Computed values

compound, symmetry, case, theory, remark, result
RhRu5 (11-20), P-6m2, 4.0 Å film, HSE06, doubtful: it includes the strain energy of another functional's geometry, surface energy 3.3 J/m²
Cu2GaLaSn, P4/nmm, -, HISS, -, calculated band gap 0.0 eV